{"compound": "C2H2 adsorption complex on clean Ru(0001)", "system": "molecular adsorption, coverage 0.99 nm⁻²", "method": "r²SCAN+rVV10", "shortest C_ads–Ru_surf bond distance [Å]": 2.14, "largest C-C bond length change upon adsorption [Å]": 0.225, "maximum adsorption-induced C–H bond length change [Å]": 0.032}